DFT results

Crystal	Space group	Method	Remark	Enthalpy of mixing ΔH_mix from the P4/nmm end members VCuAs and VReAs [meV per atom]
V4ReCu3As4	I4mm	HSEsol	doubtful: the cell and its end members may not have kept one structure	-37.56
V2ReCuAs2	Imma	WC	doubtful: it includes the strain energy of another functional's geometry	-47.25